| Crystal | Space group | Case | Theory | Remark | Result |
|---|---|---|---|---|---|
| heavily tellurium-doped AlN (P63mc, 6.25% of the nitrogen replaced, 3.0×10²¹ dopant atoms/cm³) | - | neutral dopants arranged periodically, fixed undoped r2SCAN cell, without spin-orbit interaction | TASK on r2SCAN geometries | not checked against measurements; the structure may be peculiar to so small a cell | mean energy of the minority-spin Te p level in the valence band (above the valence band edge) -0.080 eV; bottom of the minority-spin Te p level in the valence band (above the valence band edge) -0.62 eV; top of the minority-spin Te p level in the valence band (above the valence band edge) 0.25 eV; filling of the minority-spin Te p level in the valence band 100 %; share on Te of the minority-spin Te p level in the valence band 41 % |
| the reaction HCOOH* → CHOH* + O* on Mo(321) precovered with 1.2 C6H6 per nm² | - | 1.67 nm² cell | harmonic transition-state theory on r2SCAN+rVV10//rev-vdW-DF2 | the same calculation in rev-vdW-DF2 missed its lab check on clean surfaces' barriers | base-10 logarithm of the forward reaction rate constant in s⁻¹ at 200 °C 7.5; base-10 logarithm of the forward reaction rate constant in s⁻¹ at 300 °C 8.4; base-10 logarithm of the forward reaction rate constant in s⁻¹ at 400 °C 9.1; base-10 logarithm of the per-site reverse rate constant in s⁻¹ at 300 °C and unit coverages -2.5 |
| low-density amorphous structure of InGaZnO4 at 5.24 grams per cubic centimetre | - | O atom (neighbours Ga at 1.84 Å (which has 4 O), Zn at 1.87 Å (3 O), Zn at 1.90 Å (3 O); 3.25 Å from the defect) at an O vacancy with one H 2.5 Å away (charge -1; as H on metal; the missing O was bonded to 1 In and 2 Zn; the metals nearest to the vacant site are Zn at 1.2 Å, In at 1.9 Å, Zn at 2.8 Å, Ga at 3.1 Å and Ga at 3.4 Å) | LAK on r2SCAN geometries | such values missed their lab check; a learned potential made the glass; metals trap two of the electrons, and in HSE06 such forms are almost never as stable as charge +1 | C_Q(¹⁷O) 4.82 MHz; EFG asymmetry parameter η 0.24 |
| amorphous In-Zn oxide (In:Zn = 2:1) | - | Zn atom (bonded to 4 O and 1 H; to 5 O without the defect; 2.15 Å from the defect) at an O vacancy holding one H (charge -1; as H on metal; the missing O was bonded to 2 In and 2 Zn; nearest metals Zn at 1.8 Å, In at 1.8 Å, Zn at 2.3 Å, In at 2.3 Å and Zn at 3.3 Å) | LAK on r2SCAN geometries | such values missed their lab check; a learned potential made the glass; the structure isn't a minimum in HSE06; it may ionize in a larger cell; metals trap two of the electrons, and in HSE06 such forms are almost never as stable as charge +1 | ⁶⁷Zn quadrupole coupling C_Q (eQV_zz/h) 25.0 MHz |
| initially adsorbate-free p(2×2) asymmetric-dimer Si(100) slab with Cl added at an areal density of 10.2 nm⁻² | - | one impact of a neutral 25 eV H atom, normal incidence, aim point 0.1 Å from the highest-lying Si, line–atom distances 1.85 Å (Cl, 1.0 Å above top) and 0.10 Å (Si, at top), 0 K slab, at the peak of the force on the projectile | PBEsol on r2SCAN geometries | not checked against measurements; the pseudopotentials make the closest collision's repulsion too low; one trajectory, not a mean | potential energy relative to the slab at rest and the projectile at infinity 23.22 eV |
| α-cristobalite SiO2(101) slab bearing 4.9 single silanols (≡Si-OH) per square nanometer of surface | - | band of the bend of MoH bonded to three Cl and O (one mode per cell) at the reacting site after the step O-MoCl4* + SiH4 → O-MoHCl3* + SiH3Cl (earlier: MoCl5 binds at O-H and loses Cl as HCl), lateral cell size 1.6 nm² | PBEsol | such values missed their lab check in r2SCAN+rVV10; the product may have lower forms | ν̃_harm 802 cm⁻¹ |
| reaction Si(CH3)3(NHSiF3) + H2O → Si(CH3)3(NH2) + SiF3(OH) in aqueous solution | - | in pure water, 1 M undissociated molecules, continuum solvation only | r2SCAN-D4/SMD//B3LYP-D4 | checked against only a few measurements | reaction free energy at 25 °C -22.2 kJ/mol |
| Rh in place of one Ru atom in the top plane of the Ru(10-11) surface | - | - | BEEF-vdW on rescaled rev-vdW-DF2 geometries | the same calculation in rev-vdW-DF2 missed its lab check on pure metals | substitution energy E_sub (Rh on the Ru site, elemental solid reference states) -0.44 eV; segregation energy ΔE_seg referenced to a like site 4.4 Å beneath the surface (negative values favour this site) -0.43 eV |
| zincblende GaAs | F-43m | substitutional sulfur impurity at the arsenic site adjacent to hydrogen at an interstitial site, total magnetization (μB): 0 for q = +2, 1 for q = +1, metastable minimum for q = +2 | HISS | one charge is never the lowest (negative U); the pair isn't bound at some charges | mass-weighted displacement ΔQ between charge states +2 and +1 3.52 amu^½ Å; largest shift in atomic position between the relaxed +2 and +1 charge states 0.35 Å |
| In-Ga-Zn oxide (amorphous, 5:1:6 metal atomic ratio) | - | O atom (bonded to 3 In and 1 Ga at 1.89 to 2.26 Å), non-defective cell, melt-quench realization 7 | HSE06 on r2SCAN geometries | such values missed their lab check; a learned potential made the glass | C_Q(¹⁷O) -1.91 MHz |
| indium gallium oxide (amorphous, 1 In per 5 Ga) | - | O atom (bonded to 3 Ga; 2.90 Å from the defect) at an O vacancy with one H 2.2 Å away (charge -1; as H on metal; the missing O was bonded to 3 Ga; the metals nearest to the vacant site are Ga at 1.5 Å, Ga at 1.6 Å, Ga at 2.2 Å, In at 3.2 Å and Ga at 3.4 Å) | r2SCAN | such values missed their lab check; a learned potential made the glass; metals trap two of the electrons, and in HSE06 such forms are almost never as stable as charge +1 | C_Q(¹⁷O) 6.05 MHz; EFG asymmetry parameter η 0.36 |
| zincblende SiC | - | carbon-on-silicon antisite defect adjacent to hydrogen at an interstitial site, 3C polytype, charge 0, spin 1/2, about C3v symmetry, nucleus: Si with 4 C at 1.88 to 1.90 Å, 2.63 Å from the atom with the most spin, mean of 3 alike | HSE06 | the isotropic part lacks core polarization | smallest-magnitude principal value of the ²⁹Si hyperfine tensor -43.3 MHz; intermediate-magnitude principal value of the ²⁹Si hyperfine tensor -44.6 MHz; silicon-29 hyperfine interaction along the principal axis of strongest coupling -52.8 MHz |